a-InGaZnO4 (cooling rate 270 K/ps), O atom (bonded to 2 In and 2 Zn; 3.64 Å from the defect) at an O vacancy holding one H (charge -1; as H on metal; the missing O was bonded to 1 In, 1 Ga and 2 Zn; nearest metals Ga at 1.9 Å, In at 2.2 Å, Zn at 2.2 Å, Zn at 2.7 Å and Zn at 3.6 Å) | DFT-r2SCAN (remark: not checked against measurements; a learned potential made the glass; it may ionize in a larger cell; metals trap two of the electrons, and in HSE06 such forms are almost never as stable as charge +1; without the cell's charged background, about 0.2 eV higher per unit of positive charge; with the core hole its sign may differ) | initial-state contribution to the O 1s binding energy shift from the average over O atoms in the defect-free film: -0.23 eV | initial-state O 1s core-level shift (CLS) from the same atom's binding energy in the pristine structure: -0.20 eV